First-principles data

- NbAu4 (I4/m, No. 87): WC density of states within about 0.2 eV of the Fermi level 0.919 states/eV per atom
- Hf2Si (I4/mcm), +1% uniaxial strain along [110]: AM05 density of states within about 0.2 eV of the Fermi level 0.402 states/eV per atom, energy relative to the unstrained cell 1.331 meV/atom, uniaxial stress, positive in tension 2.365 GPa
- Hf3Bi (Pm-3n): SCAN+rVV10 density of states within about 0.2 eV of the Fermi level 1.129 states/eV per atom
- AlBNP (Pmm2, No. 25), uniaxially strained by -2.4% along [001]: DFT (LDA) density of states within about 0.2 eV of the Fermi level 0.151 states/eV per atom, mean Fermi velocity 9.187 10⁵ m/s, energy relative to the unstrained cell 4.053 meV/atom, uniaxial stress, positive in tension -4.580 GPa
- ordered Ta1.5Nb2.5Au (Amm2, No. 38), P = 2 GPa: r2SCAN+D3(BJ)-ATM+SOC density of states within about 0.2 eV of the Fermi level 0.883 states/eV per atom
- Rh2AlB2 (I4/mmm): DFT (r2SCAN) density of states within about 0.2 eV of the Fermi level 0.331 states/eV per atom, Drude plasma energy (mean over directions) 4.214 eV, Drude plasma energy (in the basal plane) 4.761 eV, Drude plasma energy (along c) 2.815 eV, resistivity times mean free path, ρλ (mean over directions) 13.70 10⁻¹⁶ Ω m², resistivity times mean free path, ρλ (in the basal plane) 10.68 10⁻¹⁶ Ω m²
- Pt3Cu (P63/mmc): SOGGA density of states within about 0.2 eV of the Fermi level 0.915 states/eV per atom
- A15 V3Sn, ε_biax = +0.5% in the (001) plane: DFT (r2SCAN) density of states within about 0.2 eV of the Fermi level 1.403 states/eV per atom, energy relative to the unstrained cell 0.731 meV/atom, mean in-plane stress, positive in tension 1.375 GPa
- V2IrC (R3m, No. 160): DFT-PBEsol density of states within about 0.2 eV of the Fermi level 0.584 states/eV per atom, mean Fermi velocity 3.074 10⁵ m/s, shear modulus (Hill average) 160.0 GPa, Young's modulus (Hill average) 406.6 GPa, elastic constant C11 514.5 GPa, elastic constant C12 180.8 GPa
- Pt2Cu3 (R-3m, No. 166), ε_biax = -1.2% in the (0001) plane: r2SCAN+D3(BJ) density of states within about 0.2 eV of the Fermi level 0.335 states/eV per atom, energy relative to the unstrained cell 4.777 meV/atom, mean in-plane stress, positive in tension -5.135 GPa
- PtCoO2 delafossite: DFT (LDA) density of states within about 0.2 eV of the Fermi level 0.174 states/eV per atom, mean Fermi velocity 5.971 10⁵ m/s
- Hf2CoN (Cmcm, No. 63), uniaxially strained by -1.6% along [010]: rVV10 density of states within about 0.2 eV of the Fermi level 0.700 states/eV per atom